Simulation summary

Calculations on a regular C-C bond with added 2 H near the interface of SiO2 on the polar faces of 4H-SiC (model 4) (interface 1 (SiO$_2$ on the silicon face, (0001), of 4H-SiC), 1.1 Å into the 4H-SiC) with HSE (remark: one site in one model; shallow levels aren't counted; the defect moves or rebonds away from this site) yield a stable charge with the Fermi level at the VBM of 4H-SiC of 2 e and a stable charge with the Fermi level at the CBM of 4H-SiC of 0.00 e.